First-principles data

With DD-r2SCANH with spin-orbit coupling, we obtain for KNaLu$_{2}$O$_{4}$ (R$\bar{3}$m) a computed energy band gap of 7.0 eV.
Calculations on VNBr$_{2}$ (C2/m) with HSE06+D3 yield a computed energy band gap of 3.0 eV.
Calculations on Li$_{3}$AgS$_{2}$ (R$\bar{3}$c) with PBE yield a computed energy band gap of 2.7 eV.
Calculations on KHfAsTe (R3m) with PBE yield a computed energy band gap of 0.3 eV.